First-principles data

Task: estimate the r2SCAN+U result for Cu₂FeIrO₄ in No. 164.
Answer: Fe-projected spin moment magnitude from a calculation with spin-orbit coupling 4.00 μ_B

Q: What does DFT (r2SCAN) give for the 119Sn Mössbauer spectrum of Sr₅Ga₂Sn₅ in No. 12?
A: The mean IS (vs. CaSnO₃ or SnO₂) is 2.14 mm/s.